First-principles data

- amorphous Ga2O3, O atom (bonded to 3 Ga; 3.57 Å from the defect) at interstitial H (charge -1; as a hydroxyl; nearest metals Ga at 2.0 Å, Ga at 2.5 Å, Ga at 2.5 Å, Ga at 3.1 Å and Ga at 3.7 Å): HSE06 on r²SCAN geometries (remark: such values missed their lab check; a learned potential made the glass; metals trap two of the electrons, and in HSE06 such forms are almost never as stable as charge +1) nuclear quadrupole coupling constant C_Q of ¹⁷O 4.55 MHz
- a 4-atom Fe cluster on graphene, lowest flat-lying form: r²SCAN+rVV10 shortest Fe-Fe bond length in the cluster 2.18 Å, shortest adsorbate–C(surface) distance 2.23 Å, sum of the Bader charges of the cluster atoms 1.23 e, net Hirshfeld spin moment of the cluster 13.0 μ_B, cluster–support adhesion energy, E_adh (gas-phase cluster fixed in the adsorbed geometry as reference, positive for binding) 1.40 eV
- bare (110)-oriented molybdenum surface, surface Mo atom (bonded to 10 Mo, and to W and Cl of the adsorbate; level with the adsorbate-free surface's top heavy atom; one of 2 alike) beside the adsorbed product of the step WCl5 → WCl4* + Cl*, adsorbed at an areal density of 0.89/nm²: RPBE ΔSCF on r²SCAN+rVV10 geometries (remark: its lab check passed, but had no case like this; the product may have lower forms) EB(Mo 3d5/2) (EF = 0, calibrated to one experimental line) 227.67 eV, binding energy offset of the molybdenum 3d5/2 photoemission peak from the substrate's own peak -0.23 eV
- Σ19 (116)[1-10] symmetric tilt grain boundary in fcc Rh: LAK + Landauer transport (remark: the same calculation in r2SCAN missed its lab check; may depend on the cell's size; may include another fault beside the boundary) AR 0.436 fΩ m², average electron reflection coefficient 51.1 %, conductance per area from the Landauer formula 1.171 ×10¹⁵ S/m²